Simulation summary

formula & system & functional & mean distance from B to 3 N neighbours (for the defect's B) [Å] \\
\hline
GaN (gallium nitride) & boron–phosphorus complex (B_Ga–P_N), charge 0, Cs symmetry & HSE06 at r2SCAN's lattice & 1.639 \\